Computed values

Within PBEsol, Rb$_{2}$Pd$_{3}$Se$_{4}$ (space group Fddd) ([010] axis strained uniaxially by +2%) is found to have an energy relative to the unstrained cell of 0.891 meV/atom and a uniaxial stress, positive in tension of 0.541 GPa.

MgCoO2 (space group Pmn21) (+2% biaxial strain in the (010) plane, other dimensions held) was studied in PBEsol (remark: doubtful), where its energy relative to the unstrained cell equals 7.608 meV/atom.

Within PBEsol, monoclinic NaOH (space group P2$_{1}$/m) (+1.5% biaxial strain parallel to (010)) is found to have an energy relative to the unstrained cell of 0.644 meV/atom and a mean in-plane stress, positive in tension of 0.980 GPa.

PtSi$_{5}$C$_{5}$Sn (space group P3m1) ([1$\bar{1}$00] axis strained uniaxially by +2.4%) was studied in PET-OMat-S (machine-learned potential), where its energy relative to the unstrained cell equals 6.225 meV/atom and its uniaxial stress, positive in tension equals 6.569 GPa.

ordered InP$_{0.25}$As$_{0.75}$ (space group R3m) (+3% biaxial strain parallel to (0001)) was studied in PBE+D3(BJ), where its energy relative to the unstrained cell equals 17.56 meV/atom and its mean in-plane stress, positive in tension equals 3.102 GPa.

Within GFN1-xTB (tight binding), 2H-SiC (-3% [1$\bar{1}$00] uniaxial strain, lateral dimensions fixed) is found to have an energy relative to the unstrained cell of 13.07 meV/atom and a uniaxial stress, positive in tension of -12.56 GPa.

Within AM05, MgCd2SSe2 (space group Imm2) (-2.4% biaxial strain in the (001) plane) is found to have an energy relative to the unstrained cell of 4.940 meV/atom and a mean in-plane stress, positive in tension of -1.195 GPa.

SnGeSi2O8 (space group Pm) (-1% biaxial strain in the (010) plane) was studied in PBE, where its energy relative to the unstrained cell equals 2.551 meV/atom and its mean in-plane stress, positive in tension equals -4.091 GPa.

LiFeN (space group P6$_{3}$mc) ([0001] axis strained uniaxially by +1.5%) was studied in PBEsol, where its energy relative to the unstrained cell equals 0.549 meV/atom and its uniaxial stress, positive in tension equals 1.395 GPa.

Within LDA, a nanosheet of Sb$_{2}$Te$_{3}$ (uniaxially strained by +1.6% along a shortest lattice vector, transverse dimensions unchanged) is found to have an energy relative to the unstrained cell of 1.664 meV/atom and a uniaxial stress, positive in tension of 1.064 N/m.

ZrO2 (space group Pca21) (+2% biaxial strain in the (100) plane) was studied in PET-OMat-S (machine-learned potential), where its energy relative to the unstrained cell equals 12.00 meV/atom and its mean in-plane stress, positive in tension equals 8.242 GPa.

SrHfNi4Si4 (space group C2/m, no. 12) (ε_biax = +1.5% in the (010) plane) was studied in MACE-MPA-0 (machine-learned potential), where its energy relative to the unstrained cell equals 4.417 meV/atom and its mean in-plane stress, positive in tension equals 3.077 GPa.